Calculations on Ge$_3$Se$_2$Te in C2/c with GGA-PBEsol yield a bulk modulus K of 61 GPa.